First-principles data

crystal  symmetry  system  method  calculated energy gap [eV]  experiment
NbPtSi  Pnma, No. 62  (001)-oriented surface, 14.7 Å thick film  HSE12  0.00  -
MgTe (magnesium telluride)  -  (010)-oriented film, thickness t ≈ 14 Å  HSE  3.27  -
BaSeS  Cc, No. 9  -  HSE06@PBE  1.90  -
Hg4SeSTe2  C2, #5  -  PBEsol+D3  0.00  -
ScNi3Ga2  P63/mmc  (10-10) surface, 7.0 Å film  r²SCAN  0.00  -
InSnSb  R3m  -  r²SCAN+SOC  0.00  -
PbSnSSe  Cm, No. 8  (010)-oriented surface, 8.5 Å thick film  GGA-PBEsol  0.97  -
HfTa<sub>2</sub>Nb<sub>2</sub>C<sub>5</sub>  C2/m, No. 12  -  HSE  0.00  -
Bi<sub>2</sub>IBr<sub>5</sub>  P1, No. 1  -  HSE06+D3(BJ)  3.40  -
Fr<sub>2</sub>Pd<sub>3</sub>Te<sub>4</sub>  Fmmm, No. 69  (110)-oriented surface, 6.0 Å thick film  HSE  0.42  -
WSnS4  Pmmn  sheet, 1 layer  HISS  0.00  -
Te2As2Se  R-3m  sheet, 2 layers  HSE06+D3  1.03  bulk Te2As2Se (amorphous): optical gap = 0.83 eV (298 K, glass; edge at 15% transmission, 0.178 cm thick (absorption about 8 cm-1), optical transmission)
MgBeGe<sub>2</sub>P<sub>3</sub>Sb  P1, No. 1  -  LDA  0.53  -
Pd2NiTe6  P-31m  -  HSEsol  0.00  -
TiVCrMn  F-43m  -  r²SCAN  0.00  -
MgYCu<sub>2</sub>  Fm-3m, No. 225  -  MGGAC  0.00  -